DFT results

SnCdZnO3 in Imm2, no. 44 by PBEsol -> density of electronic states g(E) within roughly 0.2 eV on either side of the Fermi level 0.115 states/eV per atom